First-principles data

L21 MnCo$_{2}$Ge, +1% biaxial strain parallel to (111) / rVV10 / density of states N(E) averaged over approximately E$_{F}$ ± 0.2 eV 0.324 states/eV per atom / average electron speed at the Fermi level 4.997 10⁵ m/s / spin polarization near the Fermi level 99.02 % / max. atomic spin moment m$_{s}$ 2.962 μ_B; vs measured: unstrained MnCo2Ge (Fm-3m): ordered moment 3.61 μB (for Mn, spin moment, neutron scattering)
1T-PtTe$_{2}$, -1% biaxial strain parallel to (0001) / DFT (LDA) (remark: doubtful: it relaxed to a cell whose proportions differ from the given one's by over 8%) / density of states N(E) averaged over approximately E$_{F}$ ± 0.2 eV 0.448 states/eV per atom / average electron speed at the Fermi level 5.522 10⁵ m/s / strain energy 2.712 meV per atom / mean in-plane stress (negative in compression) -1.803 GPa
PbCuO$_{2}$ (space group Cmmm), same cell size and shape as CaCuO$_{2}$ / DFT-HSE06 / density of states N(E) averaged over approximately E$_{F}$ ± 0.2 eV 0.218 states/eV per atom
LiMgPtBi (space group F$\bar{4}$3m), same cell size and shape as LiMgPtSb / DFT-r2SCAN / density of states N(E) averaged over approximately E$_{F}$ ± 0.2 eV 0.128 states/eV per atom / polycrystalline shear modulus in the Voigt-Reuss-Hill approximation 27.92 GPa / polycrystalline Young's modulus (Hill) 77.54 GPa / C11 133.3 GPa / C12 107.8 GPa / C44 46.81 GPa
Pt$_{6}$ZnSb (space group P4/mmm), +2.4% (001) biaxial strain, out-of-plane dimension fixed / TM / density of states N(E) averaged over approximately E$_{F}$ ± 0.2 eV 0.596 states/eV per atom
Mn3CuAl4 (space group Pmmm), +2.4% biaxial strain in the (001) plane, other dimensions held / DFT-PBEsol / density of states N(E) averaged over approximately E$_{F}$ ± 0.2 eV 0.856 states/eV per atom / spin polarization near the Fermi level -38.37 % / max. atomic spin moment m$_{s}$ 2.074 μ_B / strain energy 14.73 meV per atom / mean in-plane stress (negative in compression) 6.922 GPa
Y$_{3}$Pd$_{3}$Al$_{2}$Cd (space group Amm2) / DFT-PBEsol / density of states N(E) averaged over approximately E$_{F}$ ± 0.2 eV 0.669 states/eV per atom
Pd$_{3}$Cu$_{2}$ (space group R$\bar{3}$m) / DFT-HSE06 / density of states N(E) averaged over approximately E$_{F}$ ± 0.2 eV 0.762 states/eV per atom
Ti$_{4}$CuAl (space group P4/mmm), +1.5% biaxial strain parallel to (110) / LDA (VWN) / density of states N(E) averaged over approximately E$_{F}$ ± 0.2 eV 0.959 states/eV per atom
Sc4ZrN5 (space group I4/m), +1% biaxial strain in the (100) plane / AM05 / density of states N(E) averaged over approximately E$_{F}$ ± 0.2 eV 0.147 states/eV per atom
NdIrP (space group I41md) / DFT-HSE06 / density of states N(E) averaged over approximately E$_{F}$ ± 0.2 eV 0.363 states/eV per atom / spin polarization near the Fermi level 1.07 % / max. atomic spin moment m$_{s}$ 2.866 μ_B
VO (space group P$\bar{6}$2m), same cell size and shape as TiO / DFT-PBEsol / density of states N(E) averaged over approximately E$_{F}$ ± 0.2 eV 1.053 states/eV per atom / spin polarization near the Fermi level 67.87 % / max. atomic spin moment m$_{s}$ 0.902 μ_B
Ti$_{2}$CrN$_{3}$ (space group I4/mmm), -0.75% biaxial strain parallel to (001) / LAK / density of states N(E) averaged over approximately E$_{F}$ ± 0.2 eV 0.444 states/eV per atom / spin polarization near the Fermi level 1.00 % / max. atomic spin moment m$_{s}$ 2.637 μ_B / strain energy 2.045 meV per atom / mean in-plane stress (negative in compression) -4.883 GPa
CrRh4 (space group I4/m), -3% biaxial strain in the (001) plane / BLYP / density of states N(E) averaged over approximately E$_{F}$ ± 0.2 eV 1.039 states/eV per atom / spin polarization near the Fermi level 23.59 % / max. atomic spin moment m$_{s}$ 2.069 μ_B
NiTe5 (space group Cmmm) / DFT-r2SCAN (remark: doubtful) / density of states N(E) averaged over approximately E$_{F}$ ± 0.2 eV 0.483 states/eV per atom
Ti3PtSi4 (space group Pm) / DFT-PBEsol / density of states N(E) averaged over approximately E$_{F}$ ± 0.2 eV 0.640 states/eV per atom